Simulation summary

polar orthorhombic (Pca21) ZrO2 with Ba on 3.12% of the cation sites and compensating vacancies on 1.56% of the O sites ((111) film with ε_xx = ε_yy = 0% in the film plane, one quasirandom Zr31BaO63 supercell, monodomain, index 1 for the long axis, index 3 for the polarization direction relative to fluorite) was studied in LDA (remark: not checked against measurements), where its elastic stiffness constant C11 equals 381 GPa, its elastic stiffness constant C22 equals 354 GPa, its elastic stiffness constant C33 equals 348 GPa, its elastic stiffness constant C23 equals 118 GPa, its elastic stiffness constant C13 equals 121 GPa and its elastic stiffness constant C12 equals 152 GPa.
Within ωB97M-V/SMD//B3LYP-D4, H2PO4⁻-assisted hydrolysis of the Si–O bond in Si(OSiH3)2(OH)-OSiH3 (SiO2 cluster model) in aqueous solution (explicit solvation by 3 further H2O, 1 mol dm⁻³ etchant, by an associative mechanism) (remark: this method missed its lab check) is found to have a ΔE(IM3, adduct) relative to separated reactants of -14.7 kJ/mol, an electronic energy ΔE of transition state 4 (Si–O bond rupture) referenced to the free reactants of -8.8 kJ/mol and a product complex (PC) electronic energy relative to infinitely separated reactants of -36.0 kJ/mol.
Within HSE06 ΔSCF on r2SCAN geometries, interstitial F next to interstitial H in diamond-cubic Ge in Fd-3m (at the measured lattice, charge 0, atom: Ge with 1 H at 1.82 Å, 1 F at 1.90 Å and 3 Ge at 2.44 to 2.45 Å, 1.8 Å from the defect) (remark: such values missed their lab check; one k-point can split like atoms by about 0.3 eV) is found to have a Ge 2p BE shift vs. pristine crystal of 0.45 eV.
An ordered monolayer of the carboxylic acid C11H5F17O2 (R-COOH → RCOO* + ½ H2, R = 1H,1H,2H,2H-perfluorodecyl) on unmodified tungsten (110) (coverage 2.36 molecules nm⁻², 1 per surface cell) was studied in r2SCAN+rVV10 on rev-vdW-DF2 geometries (remark: not checked against measurements), where its monolayer formation energy per molecule from the uncoated substrate and the vapor (negative values favorable) equals -3.06 eV and its work function of the bare surface equals 5.01 eV.
Within rev-vdW-DF2//r2SCAN+rVV10, the reaction O-H* + SiHCl3 → O-SiHCl2* + HCl on dried non-crystalline SiO2 featuring exposed, strained Si sites and free OH groups at an areal density of 1.4 nm⁻² (1.45 nm² periodic slab model) (remark: not checked against measurements; one patch of a glass that a learned potential made; the slab has a lower form) is found to have a reaction energy from the separated reactants to the adsorbed products of -0.71 eV, a net reaction energy with reactants and products at infinite separation of -0.48 eV and an energy cost of desorbing the volatile by-product of 0.23 eV.
F on O's site in amorphous Ga-Zn oxide (Ga:Zn = 5:1) (at an O site originally bonded to Ga at 1.85 Å, Ga at 1.85 Å, Ga at 1.89 Å) was studied in HISS (remark: a learned potential made the glass; not checked against measurements; one site in one model; the ion has left its site, so it's more like an interstitial near a neutral vacancy; a lower form of another sort isn't counted), where its trap depth E_c − E_t (+/-) equals 0.58 eV.
the Si-N bond-breaking step in wet etching of SiCN (modeled by the Si(OH)3-NHCH3 cluster) by liquid water (in neat water with 3 additional explicit waters, associative route) was studied in PBE0-D3(BJ)/SMD//B3LYP-D4 (remark: this method missed its lab check; the change with temperature is unreliable; ωB97M-V's Si-N barriers are far below those from measured etch rates), where its log10 of the Eyring rate constant per bond (s⁻¹) in pure water at 80 °C equals 4.4 and its log10 of the Eyring rate constant per bond (s⁻¹) in pure water at 160 °C equals 4.2.
gaseous C2F3Br⁻ (doublet, anion of: bromotrifluoroethylene) was studied in ωB97X-D3(BJ), where its shortest C–F bond length equals 1.338 angstrom, its longest C–F bond distance equals 1.357 angstrom, its C–C distance equals 1.317 angstrom and its C–Br bond length equals 2.563 angstrom.
Within RPBE//rev-vdW-DF2, CH3OH* → CH2OH* + H* on Rh(111) already carrying 9.9 × 10¹⁴ CO/cm² (periodic surface cell of 1.01 square nanometres) (remark: not checked against measurements) is found to have a reaction energy for separately adsorbed reactants and products of 0.74 eV.
the elementary reaction Ta(NH)Br5* + H* → Ta(NH)Br4* + HBr* on ε-TaN(10-11) with N termination was studied in r2SCAN+rVV10//rev-vdW-DF2 (remark: this method puts whole depositions too far uphill), where its reaction energy for separately adsorbed reactants and products equals -0.13 eV.
the gas-phase reaction Si(CH3)3(N(C(CH3)(NCH3))(CH3)) → Si(CH2)(CH3)(N(C(CH3)(NCH3))(CH3)) + CH4 was studied in r2SCAN-D4//PBE0-D3(BJ) (remark: the same calculation in ωB97M-V missed its lab check on main-group barriers), where its ΔH‡ at 298 K for one step equals 304.6 kJ/mol.
Within scalar-relativistic r2SCAN, an isolated neutral Ga–Y atom pair (lowest-energy state found, μ > 0 for Y(δ+) polarity) is found to have a dipole moment μ at an interatomic distance of 0.3 Å of 2.59 D, a dipole moment μ at an interatomic distance of 0.35 Å of 2.44 D, a dipole moment μ at an interatomic distance of 0.4 Å of 0.50 D, a dipole moment μ at an interatomic distance of 0.45 Å of 3.39 D, a dipole moment μ at an interatomic distance of 0.5 Å of 2.81 D and a dipole moment μ at an interatomic distance of 0.6 Å of 4.01 D.